Simulation summary

crystal; case; theory; remark; result
β-Si3N4(0001) with 6.0 Si-H and 6.0 NH per nm²; one impact of a neutral 50 eV Ar atom, incident along the normal, on a line that passes 0.10 Å from H 0.6 Å above the top and 0.53 Å from N 0.2 Å below the top, slab at 0 K, depths below the host's highest atom, negative above it; r²SCAN molecular dynamics; one trajectory, not a mean; "depth of the projectile (at 24.1 fs) -0.44 Å; depth of the projectile (at 31.8 fs) 0.14 Å; depth of the projectile (at 97.2 fs) 0.86 Å; depth of the projectile (at 151.9 fs) -0.53 Å; depth of the projectile (at 185.1 fs) -1.59 Å; depth of the projectile (at 232.1 fs) -3.20 Å"
bare monoclinic HfO₂(1̄11) slab; one impact of a neutral 50 eV Ar atom, polar angle 30° from the surface normal, flight line 1.97 Å from O 1.0 Å down from the top and 0.48 Å from Hf 1.5 Å down from the top, slab temperature 0 K, depth = distance below the highest host atom, negative if above; r²SCAN molecular dynamics; one trajectory, not a mean; "depth of the projectile (at 27.9 fs) 0.11 Å; depth of the projectile (at 40.9 fs) -0.84 Å; depth of the projectile (at 52.3 fs) -1.95 Å; depth of the projectile (at 58 fs) -2.50 Å; depth of the projectile (at 69.4 fs) -3.62 Å"